r²SCAN predicts that Cr3Si-type Mo3Al (ε_biax = +2.25% in the (111) plane) has a volume of 15.6 Å³ per atom.
r2SCAN-L gives FeCo2PtN (P4/mmm) (+1% biaxial strain in the (001) plane) a D(E) averaged from about 0.2 eV below to about 0.2 eV above E_F of 0.645 states/eV per atom, a spin polarisation in the vicinity of the Fermi level of -63.66 % and a largest atomic spin magnetic moment of 2.721 Bohr magnetons.